Computed values

When a P substitutional on Sb (site 4 of 4) in AlIn3Sb4 in #160 (1 in 16) is calculated with LDA (remark: doubtful: it includes the strain energy of another functional's geometry), the energy of substitution is -0.03 eV.